DFT results

When a complex of Li incorporated on the Ga sublattice and Fe incorporated on the Ga sublattice in beta-Ga₂O₃ [C2/m] (charge -1, spin 2, on the Ga site with 4 O at a mean 1.84 Å and the Ga site with 6 O at a mean 2.00 Å, about C1 symmetry, nucleus: Ga with 6 O at 1.93 to 2.07 Å, 3.03 Å from the atom with the most spin) is calculated with r²SCAN on HSE06 geometries, the CQ(⁶⁹Ga) is 18.3 MHz and the Voronoi spin population of the atom is 0.009 electrons.
When Ag on Ga's site in wurtzite GaN [P63mc] (charge 0, spin 1, about Cs symmetry, nucleus: Ga with 4 N at 1.94 to 1.95 Å, 1.94 Å from the atom with the most spin, mean of 2 alike, the higher in axial coupling's size of 2 such) is calculated with PBEsol on HSE06 geometries, the CQ(⁶⁹Ga) is 6.75 MHz and the Voronoi spin population of the atom is 0.004 electrons.